Simulation summary

compound	space group	case	theory	remark	result
(010) orthorhombic nickel germanide surface	Pnma	6.9-Å-thick slab	GGA-PBEsol	-	density of states within about 0.4 eV of the Fermi level 0.521 states/eV per atom
NbC	I4/mmm	neutral C vacancy, under +1.6% of biaxial strain in the (001) plane, 32-atom cell	GGA-PBEsol	-	density of states within about 0.4 eV of the Fermi level 0.377 states/eV per atom
PbSnSe2Te	R3m	neutral point defect V(Pb), simulation box of 35 atoms	r²SCAN	-	density of states within about 0.4 eV of the Fermi level 0.428 states/eV per atom
VNiSi	F-43m	point defect Fe(Ni), 25% Fe substitution	r²SCAN	doubtful	density of states within about 0.4 eV of the Fermi level 0.558 states/eV per atom; spin polarisation near the Fermi level 79.61 %; net spin moment of the cell 1.961 μB; largest spin moment on one atom 0.647 μB
SnSi2CGe2	P1	-	LDA	-	density of states within about 0.4 eV of the Fermi level 0.150 states/eV per atom
Cu3Au-type NiPt3	-	point defect Zn(Pt), 16.7% Zn substitution	WC	-	density of states within about 0.4 eV of the Fermi level 1.094 states/eV per atom; spin polarisation near the Fermi level -19.57 %; largest spin moment on one atom 0.546 μB
Pt4SiGe3	Pm	neutral Pt vacancy (site 3 of 4), 32-atom cell	GGA-PBEsol	-	density of states within about 0.4 eV of the Fermi level 0.282 states/eV per atom
TaPbS2	P6_3/mmc	-	r²SCAN	-	density of states within about 0.4 eV of the Fermi level 0.305 states/eV per atom
antiperovskite Mn3AlN	Pm-3m	-	GGA-PBE	-	density of states within about 0.4 eV of the Fermi level 0.727 states/eV per atom; spin polarisation near the Fermi level -21.53 %; largest spin moment on one atom 0.880 μB
ordered W0.5Mo0.5Al5	P312	point defect Ga(Al) (site 2 of 5), substituted fraction x = 1/30	GGA-PBE	-	density of states within about 0.4 eV of the Fermi level 0.193 states/eV per atom
Si3C2Ge	Imm2	-	r2SCAN+rVV10	-	density of states within about 0.4 eV of the Fermi level 0.123 states/eV per atom
YCI	-	Te substituting for I in a sheet, 1 in 8	GGA-PBE	-	density of states within about 0.4 eV of the Fermi level 0.262 states/eV per atom
Hf2CN	R-3m	-	GGA-PBEsol	-	density of states within about 0.4 eV of the Fermi level 0.235 states/eV per atom
TaWMoN3	R3	neutral point defect C(i), simulation box of 24 atoms	revTPSS	-	density of states within about 0.4 eV of the Fermi level 0.402 states/eV per atom
Zr2RuPtNi2Si4	C222	-	GGA-PBE	-	density of states within about 0.4 eV of the Fermi level 0.531 states/eV per atom; shear modulus (Hill average) 84.09 GPa; Young's modulus (Hill average) 218.2 GPa; highest zone-centre vibration of the computed cell 514.6 cm⁻¹; energy of mixing from ZrRuNiSi2 and ZrPtNiSi2 in the I-4m2 structure -8.468 meV/atom
Hf2MoSiC4	P3m1	point defect Ti(Hf) (site 1 of 2), substituted fraction x = 1/8	GGA-PBEsol	-	density of states within about 0.4 eV of the Fermi level 0.473 states/eV per atom